Relaxed structures from a DFT study of a neutral Bi atom on Si's site in H-covered Si(001)-2×1, strained by −1.5% in its plane

They can include metastable forms and reference structures, such as a clean host or a free molecule. Learned potentials proposed many of the starting structures, and made any amorphous part.

A slab (BiH48Si223, net moment 0.9 μB), relaxed in r2SCAN+rVV10 with the first 64 atoms held:
272
Lattice="15.1441 0 0 0 15.1441 0 0 0 32.5" pbc="T T F"
H 1.122 1.893 6
H 2.664 1.893 6
H 4.908 1.893 6
H 6.45 1.893 6
H 8.694 1.893 6
H 10.236 1.893 6
H 12.48 1.893 6
H 14.022 1.893 6
H 1.122 5.679 6
H 2.664 5.679 6
H 4.908 5.679 6
H 6.45 5.679 6
H 8.694 5.679 6
H 10.236 5.679 6
H 12.48 5.679 6
H 14.022 5.679 6
H 1.122 9.465 6
H 2.664 9.465 6
H 4.908 9.465 6
H 6.45 9.465 6
H 8.694 9.465 6
H 10.236 9.465 6
H 12.48 9.465 6
H 14.022 9.465 6
H 1.122 13.251 6
H 2.664 13.251 6
H 4.908 13.251 6
H 6.45 13.251 6
H 8.694 13.251 6
H 10.236 13.251 6
H 12.48 13.251 6
H 14.022 13.251 6
Si 0 1.893 6.98
Si 3.786 1.893 6.98
Si 7.572 1.893 6.98
Si 11.358 1.893 6.98
Si 0 5.679 6.98
Si 3.786 5.679 6.98
Si 7.572 5.679 6.98
Si 11.358 5.679 6.98
Si 0 9.465 6.98
Si 3.786 9.465 6.98
Si 7.572 9.465 6.98
Si 11.358 9.465 6.98
Si 0 13.251 6.98
Si 3.786 13.251 6.98
Si 7.572 13.251 6.98
Si 11.358 13.251 6.98
Si 0 0 8.354
Si 3.786 0 8.354
Si 7.572 0 8.354
Si 11.358 0 8.354
Si 0 3.786 8.354
Si 3.786 3.786 8.354
Si 7.572 3.786 8.354
Si 11.358 3.786 8.354
Si 0 7.572 8.354
Si 3.786 7.572 8.354
Si 7.572 7.572 8.354
Si 11.358 7.572 8.354
Si 0 11.358 8.354
Si 3.786 11.358 8.354
Si 7.572 11.358 8.354
Si 11.358 11.358 8.354
Si 1.893 0.002 9.721
Si 5.679 0 9.729
Si 9.465 0 9.723
Si 13.251 0 9.729
Si 1.893 3.786 9.723
Si 5.679 3.786 9.729
Si 9.465 3.786 9.723
Si 13.251 3.786 9.729
Si 1.893 7.572 9.723
Si 5.679 7.572 9.729
Si 9.465 7.572 9.723
Si 13.251 7.572 9.729
Si 1.893 11.356 9.721
Si 5.679 11.358 9.729
Si 9.465 11.358 9.723
Si 13.251 11.358 9.729
Si 1.893 1.894 11.094
Si 5.678 1.893 11.106
Si 9.465 1.893 11.095
Si 13.252 1.893 11.106
Si 1.893 5.679 11.093
Si 5.678 5.679 11.106
Si 9.465 5.679 11.095
Si 13.252 5.679 11.106
Si 1.893 9.464 11.094
Si 5.678 9.465 11.106
Si 9.465 9.465 11.095
Si 13.252 9.465 11.106
Si 1.893 13.251 11.086
Si 5.678 13.251 11.105
Si 9.465 13.251 11.093
Si 13.252 13.252 11.105
Si 0.008 1.894 12.475
Si 3.779 1.893 12.475
Si 7.578 1.893 12.475
Si 11.352 1.892 12.474
Si 0.008 5.679 12.474
Si 3.778 5.679 12.474
Si 7.578 5.68 12.474
Si 11.352 5.678 12.474
Si 0.007 9.465 12.475
Si 3.778 9.464 12.475
Si 7.578 9.466 12.474
Si 11.352 9.465 12.475
Si 0.012 13.252 12.468
Si 3.774 13.251 12.468
Si 7.579 13.251 12.473
Si 11.351 13.251 12.473
Si 7.583 -0.001 13.848
Si 11.348 -0.001 13.848
Si 7.582 3.787 13.848
Si 11.349 3.786 13.848
Si 7.581 7.572 13.848
Si 11.349 7.571 13.848
Si 0.017 11.362 13.845
Si 3.768 11.361 13.845
Si 7.582 11.359 13.848
Si 11.347 11.359 13.848
Si 0.018 15.142 13.845
Si 3.769 15.14 13.845
Si 0.013 3.787 13.85
Si 3.773 3.787 13.85
Si 0.013 7.571 13.85
Si 3.773 7.571 13.85
Si 1.894 0.002 15.249
Si 9.465 -0.001 15.244
Si 5.677 3.787 15.2
Si 9.465 3.784 15.241
Si 13.253 3.786 15.2
Si 5.677 7.572 15.2
Si 9.465 7.574 15.241
Si 13.253 7.571 15.2
Si 1.892 11.357 15.249
Si 5.672 11.366 15.192
Si 9.465 11.359 15.244
Si 13.257 11.365 15.192
Si 5.673 15.137 15.192
Si 13.258 15.136 15.192
Si 1.893 3.787 15.25
Si 1.893 7.571 15.25
Si 1.894 1.896 16.635
Si 5.666 1.885 16.552
Si 9.466 1.894 16.628
Si 13.265 1.883 16.553
Si 1.893 5.679 16.636
Si 5.676 5.68 16.569
Si 9.465 5.679 16.623
Si 13.254 5.678 16.569
Si 1.893 9.462 16.635
Si 5.665 9.475 16.553
Si 9.465 9.465 16.628
Si 13.265 9.473 16.552
Si 1.893 13.251 16.63
Si 5.675 13.252 16.567
Si 9.465 13.251 16.631
Si 13.255 13.251 16.567
Si 3.821 1.896 17.98
Si 7.525 1.873 17.954
Si 11.406 1.876 17.954
Si 15.111 1.892 17.979
Si 3.821 5.681 17.982
Si 7.543 5.678 17.971
Si 11.388 5.68 17.971
Si 15.11 5.677 17.982
Si 3.819 9.466 17.979
Si 7.525 9.482 17.954
Si 11.405 9.485 17.954
Si 15.109 9.462 17.98
Si 15.113 13.249 17.976
Si 3.818 13.253 17.976
Si 7.537 13.25 17.973
Si 11.393 13.252 17.973
Si 7.485 3.767 19.319
Si 11.449 3.77 19.318
Si 7.481 7.588 19.318
Si 11.445 7.591 19.319
Si 3.832 0.002 19.353
Si 11.411 -0.001 19.351
Si 3.839 3.79 19.36
Si 15.093 3.785 19.359
Si 3.837 7.573 19.358
Si 15.092 7.568 19.36
Si 3.832 11.36 19.352
Si 7.519 11.359 19.351
Si 11.409 11.361 19.351
Si 15.098 11.356 19.353
Si 7.521 15.141 19.351
Si 15.098 15.142 19.352
Si 9.468 3.571 20.484
Si 9.462 7.787 20.484
Si 1.893 0 20.635
Si 1.894 3.782 20.634
Si 1.892 7.576 20.634
Si 1.893 11.358 20.635
Si 9.464 11.382 20.626
Si 9.466 15.12 20.626
Si 5.682 3.787 20.839
Si 13.25 3.787 20.838
Si 5.681 7.571 20.838
Si 13.249 7.572 20.839
Si 5.676 11.362 20.818
Si 13.253 11.361 20.818
Si 5.678 15.142 20.818
Si 13.254 15.14 20.818
Si 9.468 1.838 21.994
Si 1.893 1.892 21.977
Si 1.893 5.679 21.965
Bi 9.465 5.679 22.013
Si 1.893 9.466 21.977
Si 9.462 9.52 21.994
Si 1.893 13.251 21.976
Si 9.465 13.251 21.982
Si 5.674 1.887 22.233
Si 13.257 1.886 22.232
Si 5.673 9.472 22.232
Si 13.256 9.471 22.233
Si 5.675 13.252 22.23
Si 13.255 13.25 22.23
Si 5.662 5.68 22.261
Si 13.268 5.678 22.261
Si 0.106 1.892 23.488
Si 3.68 1.89 23.488
Si 7.671 1.89 23.488
Si 11.264 1.886 23.49
Si 0.125 5.681 23.487
Si 3.661 5.677 23.487
Si 0.106 9.468 23.488
Si 3.68 9.466 23.488
Si 7.667 9.473 23.49
Si 11.259 9.468 23.488
Si 11.26 13.248 23.482
Si 0.104 13.252 23.485
Si 3.682 13.25 23.485
Si 7.67 13.254 23.482
Si 7.486 5.682 23.768
Si 11.445 5.677 23.769
Si 0.693 -0.001 24.731
Si 0.693 3.784 24.732
Si 3.092 3.781 24.733
Si 0.695 7.577 24.733
Si 3.093 7.574 24.732
Si 0.694 11.361 24.731
Si 3.093 11.359 24.731
Si 8.264 11.366 24.73
Si 10.662 11.361 24.729
Si 3.092 15.141 24.731
Si 8.268 15.142 24.729
Si 10.666 15.137 24.73
Si 8.263 3.732 24.811
Si 10.672 3.727 24.813
Si 8.258 7.631 24.813
Si 10.668 7.626 24.811
H 0.132 0.001 26.114
H 7.707 0.009 26.113
H 11.226 -0.001 26.114
H 0.128 3.793 26.114
H 3.656 3.787 26.115
H 0.13 7.571 26.115
H 3.658 7.565 26.114
H 11.223 11.35 26.113
H 0.133 11.361 26.114
H 3.654 11.358 26.114
H 7.704 11.36 26.114
H 3.653 15.142 26.114
H 7.751 3.613 26.209
H 11.183 3.608 26.211
H 7.747 7.75 26.211
H 11.179 7.746 26.209

A slab (BiH48Si223, net moment 0.9 μB), relaxed in r2SCAN+rVV10 with the first 64 atoms held:
272
Lattice="15.1441 0 0 0 15.1441 0 0 0 32.5" pbc="T T F"
H 1.122 1.893 6
H 2.664 1.893 6
H 4.908 1.893 6
H 6.45 1.893 6
H 8.694 1.893 6
H 10.236 1.893 6
H 12.48 1.893 6
H 14.022 1.893 6
H 1.122 5.679 6
H 2.664 5.679 6
H 4.908 5.679 6
H 6.45 5.679 6
H 8.694 5.679 6
H 10.236 5.679 6
H 12.48 5.679 6
H 14.022 5.679 6
H 1.122 9.465 6
H 2.664 9.465 6
H 4.908 9.465 6
H 6.45 9.465 6
H 8.694 9.465 6
H 10.236 9.465 6
H 12.48 9.465 6
H 14.022 9.465 6
H 1.122 13.251 6
H 2.664 13.251 6
H 4.908 13.251 6
H 6.45 13.251 6
H 8.694 13.251 6
H 10.236 13.251 6
H 12.48 13.251 6
H 14.022 13.251 6
Si 0 1.893 6.98
Si 3.786 1.893 6.98
Si 7.572 1.893 6.98
Si 11.358 1.893 6.98
Si 0 5.679 6.98
Si 3.786 5.679 6.98
Si 7.572 5.679 6.98
Si 11.358 5.679 6.98
Si 0 9.465 6.98
Si 3.786 9.465 6.98
Si 7.572 9.465 6.98
Si 11.358 9.465 6.98
Si 0 13.251 6.98
Si 3.786 13.251 6.98
Si 7.572 13.251 6.98
Si 11.358 13.251 6.98
Si 0 0 8.354
Si 3.786 0 8.354
Si 7.572 0 8.354
Si 11.358 0 8.354
Si 0 3.786 8.354
Si 3.786 3.786 8.354
Si 7.572 3.786 8.354
Si 11.358 3.786 8.354
Si 0 7.572 8.354
Si 3.786 7.572 8.354
Si 7.572 7.572 8.354
Si 11.358 7.572 8.354
Si 0 11.358 8.354
Si 3.786 11.358 8.354
Si 7.572 11.358 8.354
Si 11.358 11.358 8.354
Si 1.893 0 9.723
Si 5.679 0 9.727
Si 9.465 0 9.722
Si 13.251 0 9.722
Si 1.893 3.785 9.724
Si 5.679 3.785 9.729
Si 9.465 3.785 9.724
Si 13.251 3.785 9.728
Si 1.893 7.572 9.724
Si 5.679 7.572 9.729
Si 9.465 7.572 9.724
Si 13.251 7.572 9.728
Si 1.893 11.359 9.724
Si 5.679 11.359 9.729
Si 9.465 11.359 9.724
Si 13.251 11.359 9.728
Si 1.893 1.892 11.096
Si 5.679 1.891 11.105
Si 9.465 1.891 11.096
Si 13.251 1.888 11.1
Si 1.892 5.679 11.095
Si 5.679 5.678 11.105
Si 9.466 5.679 11.095
Si 13.251 5.679 11.105
Si 1.892 9.466 11.095
Si 5.679 9.466 11.105
Si 9.466 9.466 11.095
Si 13.251 9.465 11.105
Si 1.893 13.253 11.096
Si 5.679 13.253 11.105
Si 9.465 13.252 11.096
Si 13.251 13.256 11.1
Si 0.002 1.887 12.471
Si 3.781 1.89 12.475
Si 7.578 1.89 12.475
Si 11.356 1.887 12.471
Si 0.005 5.679 12.475
Si 3.78 5.678 12.474
Si 7.578 5.678 12.474
Si 11.353 5.678 12.475
Si 0.005 9.466 12.475
Si 3.78 9.466 12.474
Si 7.578 9.467 12.474
Si 11.353 9.465 12.475
Si 0.002 13.257 12.471
Si 3.78 13.254 12.475
Si 7.577 13.254 12.475
Si 11.356 13.257 12.471
Si 0.003 3.779 13.84
Si 3.776 3.783 13.846
Si 7.583 3.783 13.846
Si 11.356 3.779 13.84
Si 0.009 7.572 13.849
Si 3.774 7.572 13.846
Si 7.584 7.572 13.846
Si 11.349 7.572 13.849
Si 0.002 11.365 13.84
Si 3.775 11.361 13.846
Si 7.582 11.361 13.846
Si 11.355 11.365 13.84
Si 0.011 0 13.853
Si 3.777 0 13.854
Si 7.581 0 13.854
Si 11.347 0 13.853
Si 5.679 0 15.211
Si 13.251 0 15.206
Si 1.885 3.771 15.228
Si 5.68 3.781 15.202
Si 9.475 3.771 15.23
Si 13.251 3.785 15.204
Si 1.894 7.572 15.244
Si 5.679 7.572 15.198
Si 9.465 7.572 15.244
Si 13.251 7.572 15.207
Si 1.883 11.373 15.23
Si 5.678 11.363 15.202
Si 9.473 11.373 15.228
Si 13.251 11.359 15.204
Si 1.895 0 15.251
Si 9.463 0 15.251
Si 1.896 1.895 16.635
Si 5.679 1.895 16.58
Si 9.463 1.893 16.636
Si 13.251 1.894 16.573
Si 1.874 5.662 16.608
Si 5.679 5.678 16.563
Si 9.485 5.662 16.608
Si 13.252 5.678 16.574
Si 1.873 9.482 16.608
Si 5.679 9.466 16.563
Si 9.484 9.482 16.608
Si 13.25 9.466 16.574
Si 5.679 13.249 16.58
Si 9.462 13.249 16.635
Si 1.895 13.252 16.636
Si 13.251 13.25 16.573
Si 3.798 5.636 17.939
Si 7.561 5.633 17.938
Si 3.798 9.512 17.938
Si 7.56 9.508 17.939
Si 3.82 1.894 17.988
Si 7.539 1.891 17.987
Si 11.388 1.894 17.978
Si 15.115 1.894 17.977
Si 11.39 5.677 17.98
Si 15.114 5.678 17.98
Si 11.388 9.466 17.98
Si 15.112 9.467 17.98
Si 7.538 13.25 17.988
Si 11.387 13.25 17.977
Si 15.114 13.25 17.978
Si 3.819 13.253 17.987
Si 3.628 7.575 19.194
Si 7.73 7.569 19.194
Si 11.4 0 19.349
Si 15.103 0 19.349
Si 3.836 0.002 19.367
Si 3.831 3.785 19.372
Si 7.527 3.782 19.37
Si 11.406 3.786 19.355
Si 15.097 3.786 19.355
Si 11.421 7.572 19.357
Si 15.081 7.572 19.357
Si 3.831 11.362 19.37
Si 7.527 11.36 19.372
Si 11.405 11.358 19.355
Si 15.096 11.358 19.355
Si 7.522 15.142 19.367
Si 1.892 0.001 20.642
Si 9.466 -0.001 20.642
Si 1.888 3.784 20.645
Si 9.47 3.782 20.645
Si 1.888 11.362 20.645
Si 9.47 11.36 20.645
Si 1.85 7.574 20.666
Si 9.508 7.57 20.666
Si 5.679 0 20.842
Si 13.251 0 20.803
Si 5.68 3.747 20.844
Si 13.252 3.786 20.821
Si 13.251 7.572 20.826
Si 5.678 11.397 20.844
Si 13.25 11.358 20.821
Bi 5.679 7.572 20.861
Si 1.891 1.892 21.987
Si 9.468 1.89 21.986
Si 1.898 5.669 21.997
Si 9.46 5.666 21.998
Si 1.898 9.478 21.998
Si 9.46 9.475 21.997
Si 1.891 13.254 21.986
Si 9.467 13.252 21.987
Si 13.252 1.885 22.214
Si 13.252 5.679 22.229
Si 13.25 9.465 22.229
Si 13.251 13.259 22.214
Si 5.68 1.877 22.266
Si 5.678 13.267 22.266
Si 5.679 5.459 22.45
Si 5.679 9.685 22.449
Si 0.089 1.887 23.478
Si 3.669 1.895 23.508
Si 7.69 1.894 23.508
Si 11.27 1.883 23.478
Si 0.096 5.678 23.494
Si 11.263 5.673 23.494
Si 0.095 9.471 23.494
Si 11.262 9.466 23.494
Si 3.668 13.25 23.508
Si 7.689 13.249 23.508
Si 0.088 13.261 23.478
Si 11.269 13.257 23.478
Si 3.637 5.647 23.571
Si 7.722 5.646 23.572
Si 3.637 9.498 23.571
Si 7.721 9.497 23.57
Si 0.675 0.002 24.732
Si 3.073 0 24.743
Si 8.285 0 24.743
Si 0.637 3.773 24.744
Si 10.722 3.768 24.745
Si 0.674 7.575 24.743
Si 10.684 7.569 24.743
Si 0.636 11.376 24.745
Si 10.721 11.371 24.744
Si 10.684 15.142 24.732
Si 3.029 3.751 24.791
Si 8.331 3.75 24.791
Si 3.075 7.573 24.779
Si 8.283 7.571 24.779
Si 3.028 11.394 24.791
Si 8.329 11.393 24.79
H 0.104 0.003 26.111
H 3.628 -0.001 26.13
H 7.73 0.002 26.129
H 0.04 3.772 26.113
H 11.318 3.763 26.113
H 0.102 7.576 26.122
H 11.256 7.568 26.122
H 0.04 11.381 26.113
H 11.317 11.372 26.113
H 11.254 15.141 26.111
H 3.585 3.74 26.176
H 7.774 3.741 26.176
H 3.622 7.571 26.167
H 7.736 7.573 26.167
H 3.584 11.403 26.176
H 7.773 11.404 26.175

A slab (BiH48Si223), relaxed in r2SCAN+rVV10 with the first 64 atoms held:
272
Lattice="15.1441 0 0 0 15.1441 0 0 0 32.5" pbc="T T F"
H 1.122 1.893 6
H 2.664 1.893 6
H 4.908 1.893 6
H 6.45 1.893 6
H 8.694 1.893 6
H 10.236 1.893 6
H 12.48 1.893 6
H 14.022 1.893 6
H 1.122 5.679 6
H 2.664 5.679 6
H 4.908 5.679 6
H 6.45 5.679 6
H 8.694 5.679 6
H 10.236 5.679 6
H 12.48 5.679 6
H 14.022 5.679 6
H 1.122 9.465 6
H 2.664 9.465 6
H 4.908 9.465 6
H 6.45 9.465 6
H 8.694 9.465 6
H 10.236 9.465 6
H 12.48 9.465 6
H 14.022 9.465 6
H 1.122 13.251 6
H 2.664 13.251 6
H 4.908 13.251 6
H 6.45 13.251 6
H 8.694 13.251 6
H 10.236 13.251 6
H 12.48 13.251 6
H 14.022 13.251 6
Si 0 1.893 6.98
Si 3.786 1.893 6.98
Si 7.572 1.893 6.98
Si 11.358 1.893 6.98
Si 0 5.679 6.98
Si 3.786 5.679 6.98
Si 7.572 5.679 6.98
Si 11.358 5.679 6.98
Si 0 9.465 6.98
Si 3.786 9.465 6.98
Si 7.572 9.465 6.98
Si 11.358 9.465 6.98
Si 0 13.251 6.98
Si 3.786 13.251 6.98
Si 7.572 13.251 6.98
Si 11.358 13.251 6.98
Si 0 0 8.354
Si 3.786 0 8.354
Si 7.572 0 8.354
Si 11.358 0 8.354
Si 0 3.786 8.354
Si 3.786 3.786 8.354
Si 7.572 3.786 8.354
Si 11.358 3.786 8.354
Si 0 7.572 8.354
Si 3.786 7.572 8.354
Si 7.572 7.572 8.354
Si 11.358 7.572 8.354
Si 0 11.358 8.354
Si 3.786 11.358 8.354
Si 7.572 11.358 8.354
Si 11.358 11.358 8.354
Si 1.893 0 9.717
Si 5.679 0 9.728
Si 9.465 0 9.722
Si 13.251 0 9.728
Si 1.893 3.786 9.722
Si 5.679 3.785 9.729
Si 9.465 3.785 9.723
Si 13.251 3.785 9.729
Si 1.893 7.572 9.722
Si 5.679 7.572 9.729
Si 9.465 7.572 9.723
Si 13.251 7.572 9.729
Si 1.893 11.359 9.722
Si 5.679 11.359 9.729
Si 9.465 11.359 9.723
Si 13.251 11.359 9.729
Si 1.893 1.889 11.089
Si 5.68 1.893 11.107
Si 9.465 1.892 11.095
Si 13.251 1.892 11.107
Si 1.893 5.679 11.093
Si 5.678 5.679 11.106
Si 9.465 5.679 11.095
Si 13.252 5.679 11.106
Si 1.893 9.465 11.093
Si 5.678 9.466 11.106
Si 9.465 9.466 11.095
Si 13.252 9.466 11.106
Si 1.893 13.255 11.089
Si 5.679 13.252 11.106
Si 9.465 13.253 11.095
Si 13.251 13.251 11.107
Si 0.01 1.888 12.471
Si 3.776 1.887 12.47
Si 7.58 1.892 12.476
Si 11.351 1.89 12.475
Si 0.008 5.679 12.474
Si 3.778 5.678 12.474
Si 7.579 5.678 12.475
Si 11.352 5.677 12.475
Si 0.008 9.466 12.474
Si 3.778 9.465 12.474
Si 7.578 9.467 12.475
Si 11.352 9.466 12.475
Si 0.01 13.257 12.47
Si 3.776 13.256 12.471
Si 7.579 13.254 12.475
Si 11.35 13.252 12.476
Si 0.021 3.78 13.84
Si 3.767 3.78 13.84
Si 7.584 3.785 13.848
Si 11.348 3.784 13.848
Si 0.014 7.572 13.848
Si 3.772 7.572 13.848
Si 7.58 7.573 13.846
Si 11.35 7.572 13.846
Si 0.019 11.365 13.84
Si 3.766 11.364 13.84
Si 7.582 11.36 13.848
Si 11.346 11.359 13.848
Si 0.012 0 13.852
Si 3.775 0 13.852
Si 7.583 0.001 13.853
Si 11.347 -0.001 13.853
Si 1.893 0 15.25
Si 5.679 0 15.205
Si 13.251 0 15.205
Si 1.894 3.784 15.249
Si 5.67 3.771 15.185
Si 9.467 3.784 15.248
Si 13.262 3.771 15.186
Si 5.677 7.572 15.2
Si 9.465 7.572 15.24
Si 13.253 7.572 15.2
Si 1.892 11.361 15.249
Si 5.668 11.373 15.186
Si 9.464 11.36 15.248
Si 13.26 11.373 15.185
Si 9.465 0 15.25
Si 1.893 7.572 15.251
Si 5.657 5.662 16.545
Si 13.275 5.662 16.545
Si 5.655 9.482 16.545
Si 13.273 9.482 16.545
Si 1.894 1.892 16.636
Si 5.678 1.893 16.573
Si 9.466 1.894 16.637
Si 13.254 1.892 16.573
Si 1.895 5.678 16.635
Si 9.466 5.683 16.629
Si 1.892 9.466 16.635
Si 9.464 9.461 16.629
Si 1.893 13.252 16.636
Si 5.676 13.252 16.573
Si 9.465 13.25 16.637
Si 13.253 13.251 16.573
Si 7.517 5.639 17.94
Si 11.415 5.642 17.941
Si 7.515 9.503 17.941
Si 11.413 9.505 17.94
Si 3.819 1.893 17.981
Si 7.539 1.891 17.98
Si 11.392 1.893 17.98
Si 15.113 1.889 17.982
Si 3.819 5.678 17.982
Si 15.114 5.673 17.981
Si 3.817 9.471 17.981
Si 15.111 9.466 17.982
Si 3.818 13.255 17.982
Si 7.538 13.251 17.98
Si 11.391 13.253 17.98
Si 15.111 13.251 17.981
Si 7.292 7.571 19.213
Si 11.638 7.574 19.213
Si 3.834 0.002 19.36
Si 7.522 -0.001 19.359
Si 11.408 0.001 19.359
Si 3.832 3.786 19.358
Si 7.515 3.78 19.363
Si 11.417 3.783 19.363
Si 15.101 3.781 19.358
Si 3.815 7.575 19.356
Si 15.115 7.569 19.356
Si 3.83 11.363 19.358
Si 7.514 11.361 19.363
Si 11.415 11.364 19.363
Si 15.098 11.358 19.358
Si 15.097 15.142 19.36
Si 1.893 0 20.641
Si 9.465 0 20.635
Si 9.466 3.736 20.63
Si 1.894 3.783 20.642
Si 1.893 7.572 20.647
Bi 9.465 7.572 20.634
Si 1.892 11.361 20.642
Si 9.464 11.408 20.63
Si 5.679 0 20.829
Si 13.251 0 20.829
Si 5.673 3.779 20.831
Si 13.259 3.779 20.831
Si 5.672 11.366 20.831
Si 13.258 11.365 20.831
Si 5.628 7.574 20.858
Si 13.302 7.57 20.858
Si 1.894 1.891 21.984
Si 9.465 1.871 21.992
Si 1.894 5.676 21.982
Si 1.892 9.468 21.982
Si 1.892 13.253 21.984
Si 9.465 13.273 21.992
Si 9.467 5.469 22.147
Si 9.464 9.675 22.147
Si 5.678 1.89 22.243
Si 13.253 1.889 22.244
Si 5.674 5.664 22.249
Si 13.257 9.48 22.249
Si 5.677 13.255 22.244
Si 13.252 13.254 22.243
Si 13.257 5.662 22.251
Si 5.673 9.482 22.251
Si 0.106 1.893 23.494
Si 3.682 1.89 23.494
Si 7.674 1.893 23.498
Si 11.256 1.889 23.497
Si 0.112 5.677 23.498
Si 3.677 5.675 23.498
Si 0.109 9.469 23.498
Si 3.675 9.467 23.498
Si 0.104 13.254 23.494
Si 3.68 13.251 23.494
Si 7.674 13.255 23.497
Si 11.256 13.251 23.498
Si 7.635 5.649 23.57
Si 11.296 5.644 23.573
Si 7.634 9.5 23.573
Si 11.295 9.495 23.57
Si 0.694 0.001 24.739
Si 3.093 -0.001 24.739
Si 8.265 0.002 24.741
Si 0.696 3.783 24.741
Si 3.094 3.78 24.741
Si 0.694 7.573 24.739
Si 3.093 7.571 24.739
Si 0.692 11.364 24.741
Si 3.09 11.361 24.741
Si 10.665 15.142 24.741
Si 10.67 3.749 24.799
Si 8.259 3.753 24.799
Si 8.266 7.574 24.752
Si 10.664 7.57 24.752
Si 8.261 11.396 24.799
Si 10.671 11.391 24.799
H 0.132 0.004 26.122
H 7.705 0.002 26.124
H 0.132 3.787 26.124
H 3.658 3.782 26.124
H 0.132 7.573 26.123
H 3.654 7.571 26.123
H 7.729 7.574 26.145
H 11.201 7.57 26.145
H 0.129 11.362 26.124
H 3.654 11.357 26.124
H 3.655 15.141 26.123
H 11.225 15.143 26.124
H 7.707 3.702 26.186
H 11.221 3.691 26.185
H 11.223 11.443 26.185
H 7.709 11.453 26.185
